Computed values

| Compound | Case | Method | Remark | Result |
|---|---|---|---|---|
| reaction Al(dmap)(CH3)* → Al(dmap)* + CH3* on Al-terminated Ni2Al3(10-11) | dmap: 1-dimethylamino-2-propoxide | r2SCAN+rVV10//rev-vdW-DF2 | the same calculation in rev-vdW-DF2 missed its lab check | reaction barrier measured from the adsorbed reactant 0.67 eV |
| SiH3Cl(ad) → SiH2Cl(ad) + H(ad) on Co/Si-terminated CoSi(100) precovered with CH2CHCH2 at 3.4 × 10¹⁴ cm⁻² | slab cell with a surface area of 1.17 nm² | optB88-vdW//rev-vdW-DF2 | the same calculation in rev-vdW-DF2 missed its lab check on clean surfaces' barriers; the layer rearranges into a higher form than its reference, and a lower one may exist; it may split as it lands | reaction barrier measured from the adsorbed reactant 0.20 eV |
| reaction Ni(CH2CHCH2)2* → Ni(CH2CHCH2)* + CH2CHCH2* on Al/Ni-terminated NiAl(110) precovered with 2.1 CH3CH(CH2)CH3 per nm² | slab cell with a surface area of 0.94 nm² | rev-vdW-DF2 | this method missed its lab check on clean surfaces' barriers | reaction barrier measured from the adsorbed reactant 0.28 eV; TS energy vs. gas-phase reactant -0.64 eV; ETS(covered) − ETS(clean), both relative to the gas phase 0.20 eV |
| SiH3–H bond-breaking step SiH4* → SiH3* + H* on Si-terminated Mo3Si(110) with 3.7 N(CH3)2 nm⁻² preadsorbed | slab cell with a surface area of 1.35 nm² | optB88-vdW//rev-vdW-DF2 | the same calculation in rev-vdW-DF2 missed its lab check on clean surfaces' barriers; the layer rearranges into a higher form than its reference, and a lower one may exist; the search may have missed a lower arrangement of the layer; the top lies below the separated reactants or products | reaction barrier measured from the adsorbed reactant 0.34 eV; transition-state energy relative to the separately adsorbed products -0.03 eV; TS energy vs. gas-phase reactant -0.63 eV; ETS(covered) − ETS(clean), both relative to the gas phase 0.42 eV |